Simulation summary

| Compound | Space group | Case | measured | Method | Surface energy [J/m²] |
|---|---|---|---|---|---|
| rhombohedral Ga₄CdSb₄S | No. 160 | (112̄0) facet | - | r2SCAN+rVV10 | 0.6 |
| orthorhombic Ca₆Ag₂Hg intermetallic | No. 71 | (101) facet | - | DFT (r2SCAN) | 0.6 |
| orthorhombic Mg₃Pd₃Au₂ intermetallic | No. 55 | (001) facet | - | DFT (r2SCAN) | 1.3 |
| Pd7In | I4/mmm | (116) surface | - | DFT (r2SCAN) | 1.6 |
| orthorhombic BaCoSi₂ (barium cobalt silicide) | No. 59 | (001) facet, no spin | - | DFT (r2SCAN) | 0.6 |
| orthorhombic CsPrZnSe₃ (cesium praseodymium zinc selenide) | No. 63 | (130) facet | - | r2SCAN+rVV10 | 0.4 |
| tetragonal Ta | No. 136 | (211) facet | Ta (Im-3m): mean surface energy 2.5 J/m² (at the melting point) | DFT (r2SCAN) | 2.9 |
| Hg7AuIn32Se24 | P1 | (-111) surface | - | r2SCAN+rVV10 | 0.4 |
| tetragonal YTaGe (yttrium tantalum germanide) | No. 129 | (001) facet | - | DFT (r2SCAN) | 1.0 |
| hexagonal Ir₂B₃ (iridium boride) | No. 194 | (202̄1) facet | - | DFT (r2SCAN) | 1.9 |
| rhombohedral CaCu₄P₂ (calcium copper phosphide) | No. 166 | (0001) facet | - | DFT (r2SCAN) | 1.0 |
| ZrCoCu | Cmcm | (021) surface, no spin | - | DFT (r2SCAN) | 2.0 |